Mg₁₀Pd₁₁Au₂ (I4/mmm), (001) slab / DFT-r2SCAN / electron work function: 4.94 eV
Br|Si3|CH3 at +2% strain with 12×10¹² electrons per cm² / DFT-r2SCAN / energy-gap Stark shift: 24 meV / applied gate bias: 0.792 V / CET: 1.48 nm
ZrCu4Al8 (I4/mmm) / BEEF-vdW / magnetic moment per atom: 0.00 μB/atom
HfCu₂P₂ (P3̄m1) / DFT-r2SCAN / magnetic moment per atom: 0.00 μB/atom